{"compound": "Be2Sn2P3As", "space_group": "C2", "method": "vdW-DF2", "hole eff. mass (directional harmonic avg.) [m0]": 0.189, "Hill-averaged shear modulus GH [GPa]": 44.79, "Hill-averaged Young's modulus [GPa]": 107.8, "Voigt-Reuss-Hill Poisson ratio ν_VRH": 0.203, "longitudinal wave speed cL in a polycrystal [km/s]": 5.499}
{"compound": "Nb2Sn3S10", "space_group": "C2/m", "system": "[010]–[100] shear strain: +3%", "method": "r2SCAN+D3(BJ)", "remark": "doubtful", "hole eff. mass (directional harmonic avg.) [m0]": 0.920}
{"compound": "Au2CdSiSe4", "space_group": "Pmn2_1", "method": "DFT (PBEsol)", "remark": "doubtful", "hole eff. mass (directional harmonic avg.) [m0]": 0.576}
{"compound": "ilmenite-type ZnTiO3", "space_group": "R-3", "system": "+3% biaxial strain in the (0001) plane, other dimensions held", "method": "mBJ", "remark": "doubtful", "hole eff. mass (directional harmonic avg.) [m0]": 2.016}
{"compound": "15R-ZnS", "space_group": "R3m", "system": "+0.75% shear strain between [1-100] and [11-20]", "observed": "unstrained ZnS (phase not stated): hole mass 0.59 m_e", "method": "DFT (r2SCAN)", "hole eff. mass (directional harmonic avg.) [m0]": 0.443, "strain energy [meV/atom]": 0.107, "τ [GPa]": 0.250}
{"compound": "NaRhS2", "space_group": "P-3m1", "method": "DFT (r2SCAN)", "hole eff. mass (directional harmonic avg.) [m0]": 1.350, "Hill-averaged shear modulus GH [GPa]": 41.34, "Hill-averaged Young's modulus [GPa]": 104.9, "stiffness matrix element C11 [GPa]": 161.1, "stiffness matrix element C12 [GPa]": 56.39}
{"compound": "W3MoS8", "space_group": "Imm2", "system": "-2% biaxial strain in the (010) plane", "method": "rev-vdW-DF2", "hole eff. mass (directional harmonic avg.) [m0]": 0.822, "strain energy [meV/atom]": 13.84, "⟨σ∥⟩ (tension positive) [GPa]": -6.202}
{"compound": "C20Cl14N4", "space_group": "P-1", "system": "under 3 GPa", "method": "rVV10", "remark": "doubtful", "hole eff. mass (directional harmonic avg.) [m0]": 3.455}
{"compound": "Ga3Al5PAs7", "space_group": "R3m", "system": "at 3 GPa", "method": "PBEsol+D3", "hole eff. mass (directional harmonic avg.) [m0]": 0.239}
{"compound": "C4H6N2O4", "space_group": "P-1", "system": "under 1 GPa", "method": "r2SCAN+D3(BJ)", "remark": "doubtful", "hole eff. mass (directional harmonic avg.) [m0]": 3.188}
{"compound": "cyclododecasulfur (S)", "system": "-1.5% isotropic strain within the (001) plane", "method": "r2SCAN+D3(BJ)", "hole eff. mass (directional harmonic avg.) [m0]": 1.159, "strain energy [meV/atom]": 1.235, "⟨σ∥⟩ (tension positive) [GPa]": -0.438}
{"compound": "AgPbSeF", "space_group": "P4/nmm", "system": "+1% isotropic strain within the (001) plane", "method": "DFT (PBEsol)", "hole eff. mass (directional harmonic avg.) [m0]": 0.485, "strain energy [meV/atom]": 0.920, "⟨σ∥⟩ (tension positive) [GPa]": 0.770}